DFT results

According to r2SCAN, a (100)-oriented surface of tetragonal NbW8 (I4/mmm) (4.8 Å thick film) has an average distance from each atom to its closest neighbor of 2.625 Å, a film thickness (nucleus to nucleus) of 3.085 Å and a minimum interatomic distance of 2.593 Å.